compound; system; theory; remark; core-level O 1s binding energy (from the vacuum level of the adsorbate-free surface, calibrated to one measured line) [eV]; core-level O 1s binding-energy shift (relative to the substrate's own line) [eV]; initial-state part of the O 1s shift (relative to the substrate's own line) [eV]; final-state (screening) part of the O 1s shift (relative to the substrate's own line) [eV]
amorphous HfO2 surface with OH at an areal density of 6.7 nm⁻²; "surface O atom (bonded to Hf, and to Al of the adsorbate; 1.3 Å below the adsorbate-free surface's top heavy atom) beside the adsorbed product of the step O-H* + AlCl3 → O-AlCl2* + HCl, areal coverage of 0.84 per square nanometer"; r2SCAN ΔSCF on r2SCAN+rVV10 geometries; "its lab check passed, but had no case like this; one small patch, and a learned potential made the glass; the product may have lower forms"; 534.15; -0.20; -0.73; 0.53